Calculated properties

[r2SCAN shifted to the HSE06 gap] AgScPuS4 (space group Imma): calculated energy difference ΔE (absorption onset minus band gap) = 0.26 eV, direct absorption onset at α = 10 μm⁻¹ = 2.19 eV, direct absorption coefficient at 589 nm = 7.9 per μm, maximum theoretical PV efficiency for a 0.5-micrometer-thick absorber (direct absorption only) = 24.1 %
[r2SCAN meta-GGA] Ra2NdCu2NbO8 (space group No. 123): effective mass of electrons in the (001) plane = 0.66 m₀, electron effective mass along the c axis = 7.0 m₀
[r2SCAN meta-GGA] KLiCu2Te2 (space group No. 12): distance between nearest copper atoms = 2.52 Å, minimum Li–Cu interatomic distance = 2.57 Å, minimum Cu–Te interatomic distance = 2.59 Å, minimum K–Te interatomic distance = 3.53 Å
[r2SCAN meta-GGA] La5AcN6 (space group No. 12): E_hull = 17 meV per atom, cohesive energy of the solid = 5.80 eV atom⁻¹, crystal density = 7.29 g/cm3, ΔE_f with SOC = -1.475 eV atom⁻¹